Task: estimate the harmonic transition-state theory on optB88-vdW//rev-vdW-DF2 result for the elementary step CH<sub>3</sub>CCH* + O* → CH<sub>2</sub>CCH* + OH* on Mo(110) (remark: the same calculation in rev-vdW-DF2 missed its lab check on barriers).
Answer: 200 °C forward rate constant per site at unit coverages, log10(k/s⁻¹) -5.1, 300 °C forward rate constant per site at unit coverages, log10(k/s⁻¹) -2.0, 400 °C forward rate constant per site at unit coverages, log10(k/s⁻¹) 0.2 and 300 °C reverse rate constant per site at unit coverages, log10(k/s⁻¹) 9.0

Q: What does harmonic transition-state theory on rev-vdW-DF2 give for the reaction Ru(C6H6)(tmm)* → Ru(CH2C(CH)CH2)(C6H6)* + H* on Ru(0001) precovered with 12.6 O per nm² (1.59 nm² cell, tmm: trimethylenemethane) (remark: this method missed its lab check on clean surfaces' barriers; includes a transfer of charge that depends on the cell, and is probably overstated; the barrier may be too low, as DFT didn't follow the whole path)?
A: The log10 k<sub>fwd</sub> (s⁻¹) at 200 °C is 2.0, the log10 k<sub>fwd</sub> (s⁻¹) at 300 °C is 3.7 and the log10 k<sub>fwd</sub> (s⁻¹) at 400 °C is 5.0.